Compound & System & Functional & Intrinsic atomic orbital charge on Fe [e] & Mean intrinsic atomic orbital charge per acetate ligand [e] & Mean intrinsic atomic orbital charge per water ligand [e] & Intrinsic atomic orbital charge on the most positive H [e] & Spin population on Fe \\
\hline
aqueous [Fe(C2H3O2)2(H2O)4] & octahedral, quintet, ligand bound by 2 carboxyl O; ligand, in any protonation state: acetate & ωB97M-V/SMD//B3LYP-D4 with no outer waters & 1.41 & -0.76 & 0.02 & 0.430 & 3.79 \\